Computed values

[SevenNet-0 (machine-learned potential)] MgZnSn₂O₆ [R3]: wavenumber of the lowest-lying optical phonon at the Brillouin zone centre (negative if imaginary) = 117.2 cm⁻¹
[PBE+D3(BJ)] NbReS2Te2 [P-6m2]: N(E) within ~0.2 eV of EF = 1.014 states/eV per atom